Calculated properties

Compound & Symmetry & Case & experimental value & Method & Remark & Result \\
\hline
ordered Sc₀.₆Al₀.₄N(001) surface & Immm & film thickness 22.8 Å & - & PBE & - & conduction band minimum below the vacuum level 2.58 eV \\
Sn₄As₃ & R3̄m & - & - & PBE & doubtful & density of states N(E) averaged over approximately EF ± 0.2 eV 0.348 states/eV per atom \\
InAl₂As₃(010) surface & Imm2 & film thickness 18.7 Å & - & PBEsol+D3(BJ) & doubtful: it includes the strain energy of another functional's geometry & specific surface energy 1.05 J/m² \\
ordered Hf₀.₅Zr₀.₅Mn₂ & P6₃mc & - & - & SevenNet-0 (machine-learned potential) & - & ΔHf -0.24 eV atom⁻¹ \\
rock-salt ScN & Fm-3m & (001) surface, 9.0 Å film & - & HSE06 & - & ionization potential (IP) 4.07 eV \\
wolframite nickel tungstate(001) surface & - & film thickness 4.9 Å & - & HSEsol & not the ground state & magnetic moment per atom 0.33 μ_B/atom \\
lanthanum yttrium oxide(010) surface & P2₁/m & film thickness 7.5 Å & - & WC & doubtful: it includes the strain energy of another functional's geometry & specific surface energy 1.29 J/m² \\
ordered Hf₀.₂Zr₀.₈N & R3̄m & neutral zirconium vacancy (site 1 of 2), 30-atom host supercell & - & PBE & - & density of states N(E) averaged over approximately EF ± 0.4 eV 0.277 states/eV per atom \\
KHgSb(112̄0) surface & P6₃/mmc & film thickness 7.2 Å & - & PBE & - & conduction band minimum below the vacuum level 3.60 eV \\
rock-salt lead telluride & Fm3̄m & neutral lead vacancy, supercell size: 32 atoms, chemical potential limit: Te-rich & - & MS2 & doubtful: it includes the strain energy of another functional's geometry & formation energy 1.28 eV \\
monoclinic sodium hydroxide(010) surface & - & film thickness 8.4 Å & - & r2SCAN+D4 & doubtful: it includes the strain energy of another functional's geometry & specific surface energy 0.57 J/m² \\
ordered In₀.₅Ga₀.₂₅Al₀.₂₅P & I4̄ & - & In0.5Ga0.25Al0.25P (alloy, F-43m): band gap 2.25 eV (disordered alloy, at direct-indirect crossover composition) & PBEsol & - & calculated widest band gap in the vicinity of the Fermi level 1.427 eV; calculated electronic gap between occupied and empty levels 1.427 eV \\
WSiC₂(112̄0) surface & R3m & film thickness 4.6 Å & - & PBEsol & - & specific surface energy 2.17 J/m² \\
ordered W₀.₅Mo₀.₅Si₂ & C2/m & - & - & PBEsol & - & ΔHf -0.53 eV atom⁻¹ \\
SnSiGe2 & P-4m2 & - & - & LDA & - & mean atomic volume 23.7 Å³/atom \\
chalcopyrite copper gallium diselenide(110) surface & I4̄2d & film thickness 6.0 Å & - & CHGNet 0.3.0 (machine-learned potential) & - & specific surface energy 0.22 J/m² \\
SiO2 & - & (001) film, about 8 Å thick, with Hf for the outermost Si & - & PBE & - & conduction band minimum below the vacuum level 1.54 eV \\
In₂AlN₃(010) surface & Imm2 & film thickness 10.2 Å & - & revTPSS & - & conduction band minimum below the vacuum level 4.34 eV \\
ordered In₀.₅Ga₀.₅P₀.₂₅Sb₀.₆₂₅As₀.₁₂₅ & Fmm2 & - & - & PET-OMat-S (machine-learned potential) & - & ΔHf -0.14 eV atom⁻¹ \\
Mn₂CdSi(110) surface & P4/mmm & film thickness 7.7 Å & - & PBEsol & - & density of states N(E) averaged over approximately EF ± 0.2 eV 0.733 states/eV per atom; spin polarisation near the Fermi level -17.16 %; largest atomic spin magnetic moment 2.698 μ_B \\
CoCu₂(001) surface & I4/mmm & film thickness 5.6 Å & - & RPBE & - & vacuum work function 4.48 eV \\
ordered SnPtSe₃.₅S₀.₅ & - & 2D form & - & PBEsol & - & mean NN distance 2.502 angstrom; thickness between the outermost atoms 3.027 angstrom; unit-cell parameter a 7.463 angstrom; lattice constant b 12.89 angstrom; average distance d_avg from S to the 3 nearest atoms 2.461 angstrom; average distance d_avg from Se to the 3 nearest atoms 2.604 angstrom \\
B₄Sb₃As & P4̄3m & - & - & LDA & - & Debye temperature from elastic constants 522.1 K \\
Mg₂Ti₃O₈(100) surface & C2/m & film thickness 14.6 Å & - & PBE+U & - & calculated bandgap energy 2.95 eV \\